First-principles data

Formula  Case  Functional  Remark  Result
gas-phase reaction Al(C2H5)2(dmap) → Al(CH3N(CH3)CHCH(CH3)O)(C2H5) + C2H6  dmap: 1-dimethylamino-2-propoxide  r2SCAN-D4//PBE0-D3(BJ)  not checked against measurements  Δ$_r$H(298 K) 152.8 kJ/mol
gas-phase reaction TiH(OiPr)3 → Ti(OiPr)2 + iPrOH  -  PBE0-D3(BJ)  not checked against measurements  ΔH$_{rxn}$ at 298 K 265.9 kJ/mol; reaction entropy at a temperature of 298 K and a pressure of 1 bar 193 J/(mol K)
gas-phase reaction Ti(OEt)4 + H2S → Ti(OEt)3(SH) + EtOH  -  r2SCAN-D4//PBE0-D3(BJ)  not checked against measurements  ΔH$_{rxn}$ at 298 K 30.8 kJ/mol
gas-phase reaction Se(NMe2)2 + H2O → Se(NMe2)(OH) + HNMe2  -  CCSD(T)//PBE0-D3(BJ)  not checked against measurements  ΔH$_{rxn}$ at 298 K 32.4 kJ/mol
gas-phase reaction GeCl3(NEt2) → GeCl3(NHEt) + C2H4  -  ωB97M(2)//PBE0-D3(BJ)  not checked against measurements  ΔH$_{rxn}$ at 298 K 78.1 kJ/mol
gas-phase reaction SiI4 + HF → SiFI3 + HI  -  ωB97M(2)//PBE0-D3(BJ)  -  ΔH$_{rxn}$ at 298 K -52.0 kJ/mol
the gas-phase ligand exchange SnCl4 + AlI3 → SnCl3I + AlClI2  -  CCSD(T)//ωB97X-D3(BJ)  not checked against measurements  Δ$_r$H(298 K) -32.7 kJ/mol
exchange reaction Rh(CH$_2$CHCH$_2$)$_3$(g) + AlH$_3$(g) → RhH(CH$_2$CHCH$_2$)$_2$(g) + AlH$_2$(CH$_2$CHCH$_2$)(g)  -  ωB97M-V//ωB97X-D3(BJ)  not checked against measurements  Δ$_r$H(298 K) 0.4 kJ/mol; Gibbs free energy of reaction at 100 °C and 1 bar -16.8 kJ/mol; Gibbs free energy of reaction at 200 °C and 1 bar -21.4 kJ/mol; Gibbs free energy of reaction at 300 °C and 1 bar -25.9 kJ/mol; Gibbs free energy of reaction at 400 °C and 1 bar -30.5 kJ/mol
gas-phase reaction Al(CH3CH(CH2)CH3)F2 → Al(CH3)F2 + CH3CHCH2  -  r2SCAN+rVV10//PBE0-D3(BJ)  the same calculation in ωB97M-V missed its lab check  Δ$_r$H(298 K) 82.1 kJ/mol
the gas-phase reaction CH3NHCH2CH2N(CH3)CH3 → CH3NHCH2CH2NCH3 + CH3  -  r2SCAN-D4//PBE0-D3(BJ)  not checked against measurements  Δ$_r$H(298 K) 275.2 kJ/mol
gas-phase reaction As(NMe2)3 → AsH(NMe2)2 + MeN=CH2  -  CCSD(T)//PBE0-D3(BJ)  not checked against measurements  ΔH$_{rxn}$ at 298 K 98.4 kJ/mol
gas-phase reaction Se(NEtMe)2 + NH3 → Se(NH2)(NEtMe) + HNEtMe  -  PBE0-D3(BJ)  not checked against measurements  ΔH$_{rxn}$ at 298 K 13.6 kJ/mol; reaction entropy at a temperature of 298 K and a pressure of 1 bar 33 J/(mol K)
the gas-phase addition Nb((CH3)3CN)(N(CH3)2)3 + SiH4 → NbH(SiH3NC(CH3)3)(N(CH3)2)3  -  r2SCAN-D4//ωB97X-D3(BJ)  not checked against measurements  Δ$_r$H(298 K) -4.7 kJ/mol
gas-phase reaction SiI3N(C(CH3)(NCH(CH3)2))(CH(CH3)2) → SiI2N(C(CH3)(NCH(CH3)2))(CH(CH3)2) + I  -  RPBE//PBE0-D3(BJ)  -  Δ$_r$H(298 K) 191.2 kJ/mol
the gas-phase reaction Si(NEt2)(OMe)3 → Si(NHEt)(OMe)3 + C2H4  -  ωB97M(2)//PBE0-D3(BJ)  not checked against measurements  ΔH$_{rxn}$ at 298 K 75.5 kJ/mol
gas-phase reaction LaCp3 + HF → LaCp2F + CpH  -  PBE0-D3(BJ)  not checked against measurements  ΔH$_{rxn}$ at 298 K -8.2 kJ/mol; reaction entropy at a temperature of 298 K and a pressure of 1 bar 72 J/(mol K)
the gas-phase reaction Ti(OiPr)4 + H2S → Ti(OiPr)3(SH) + iPrOH  -  ωB97M(2)//PBE0-D3(BJ)  not checked against measurements  ΔH$_{rxn}$ at 298 K 31.7 kJ/mol
gas-phase reaction BHBr2 → BBr + HBr  -  RPBE//PBE0-D3(BJ)  not checked against measurements  Δ$_r$H(298 K) 324.9 kJ/mol
gas-phase reaction HfCp(NMe2)3 + H2O → Hf(NMe2)3(OH) + CpH  -  CCSD(T)//PBE0-D3(BJ)  not checked against measurements  ΔH$_{rxn}$ at 298 K 16.8 kJ/mol
gas-phase insertion Pt(CH3)3Cp + SiH2 → Pt(SiH2CH3)(CH3)2Cp  -  ωB97M-V//ωB97X-D3(BJ)  this method missed its lab check on transition metals' reaction enthalpies  Δ$_r$H(298 K) -349.1 kJ/mol; Gibbs free energy of reaction at 100 °C and 1 bar -283.7 kJ/mol; Gibbs free energy of reaction at 200 °C and 1 bar -266.2 kJ/mol; Gibbs free energy of reaction at 300 °C and 1 bar -248.7 kJ/mol; Gibbs free energy of reaction at 400 °C and 1 bar -231.4 kJ/mol
gas-phase reaction Hf(CH3)2Cp2 + Si(OH)(NH2)3 → Hf(OSi(NH2)3)(CH3)2Cp + CpH  second reactant: a molecular model of a silanol on nitride; surface modeled: silicon nitride  ωB97M-V//ωB97X-D3(BJ)  not checked against measurements  Δ$_r$H(298 K) -4.4 kJ/mol; Gibbs free energy of reaction at 100 °C and 1 bar -10.9 kJ/mol; Gibbs free energy of reaction at 200 °C and 1 bar -11.3 kJ/mol; Gibbs free energy of reaction at 300 °C and 1 bar -11.4 kJ/mol; Gibbs free energy of reaction at 400 °C and 1 bar -11.3 kJ/mol
gas-phase reaction Y(NiPr2)3 → YH(NiPr2)2 + iPrN=CMe2  -  PBE0-D3(BJ)  not checked against measurements  ΔH$_{rxn}$ at 298 K 184.6 kJ/mol; reaction entropy at a temperature of 298 K and a pressure of 1 bar 223 J/(mol K)
gas-phase reaction W((CH3)3CN)2(N(CH3)2)2 → WH((CH3)3CN)2(N(CH3)2) + CH3NCH2  -  r2SCAN-D4//PBE0-D3(BJ)  not checked against measurements  Δ$_r$H(298 K) 163.9 kJ/mol
gas-phase oxidative addition NbCp(CO)3 + H2 → NbH2Cp(CO)3  -  PBE0-D3(BJ)//ωB97X-D3(BJ)  the same calculation in ωB97M-V missed its lab check on transition metals' reaction enthalpies  Δ$_r$H(298 K) -80.2 kJ/mol